Simulation summary

Calculations on Sr3TiAl2O9 (P-3m1, trigonal) with vdW-DF3-opt1 yield a calculated band gap Eg of 0.00 eV. With r2SCAN, we obtain for C16H4Cl4N4 (P-1, triclinic) a calculated band gap Eg of 1.73 eV.